Simulation summary

| Crystal | Space group | System | Theory | Remark | Total energy with respect to the P3-ordered phase [meV atom⁻¹] |
|---|---|---|---|---|---|
| ordered Ge0.25Si0.75O2 | P321 | P321-type order, 12% pairs of dissimilar atoms | r2SCAN+D3(BJ) | doubtful: it includes the strain energy of another functional's geometry | -5.002 |